DFT results

Q: What does r²SCAN+rVV10 give for the reaction O-H* + HfCl4 → O-HfCl3* + HCl at a full inhibitor layer of butanethiol (bound by BuSH + NH2* → C4H9S* + NH3; 3.8 per nm²), less one molecule per cell, on aminated monoclinic HfO2(001), with 3.8 bridging NH2 and 3.8 bridging OH per nm² (1.06 nm² cell) (remark: not checked against measurements; the slab has a lower form)?
A: The overall reaction energy, separated reactants to separated products is -0.16 eV.